DFT results

compound; case; functional; remark; log10 of the net rate per site in s⁻¹, ignoring competing reactions (150 °C); log10 of the net rate per site in s⁻¹, ignoring competing reactions (250 °C); log10 of the net rate per site in s⁻¹, ignoring competing reactions (350 °C)
amorphous HfO2 with 6.7 OH per nm²; "reaction O-[C3H9Si]* + Hf(OiPr)4 → O-Hf(OiPr)3* + [C3H9Si]OiPr (Hf(OiPr)4 = tetraisopropoxohafnium) at a full inhibitor layer of (dimethylamino)trimethylsilane (bound by SiMe3(NMe2) + H* → SiC3H9* + C2H7N; 2.5 per nm²), less one molecule per cell,, 1.19 nm² cell, gas at 10 Pa"; transition-state theory on r²SCAN+rVV10; "not checked against measurements; an upper limit; one patch of a glass that a learned potential made; with estimated vibrations"; 4.1; 4.1; 4.0